Simulation summary

r2SCAN+rVV10 gives CsCuO (cesium copper oxide) (Imma, No. 74) a formation energy of -1.00 eV atom⁻¹.